Computed values

| compound | space group | case | functional | cell volume per atom [A^3/atom] |
|---|---|---|---|---|
| Y2MgAl | #123 | - | r2SCAN | 25.4 |
| MgZrN2 | #166 | -1% biaxial strain parallel to (0001) | PET-OMat-S (machine-learned potential) | 11.4 |
| HfVI6 | C2/m | -0.75% biaxial strain in the (0001) plane | r2SCAN+D3(BJ) | 37.3 |
| ordered Hg0.25Cd0.75S0.5Se0.5 | #25 | - | HSE06 | 27.3 |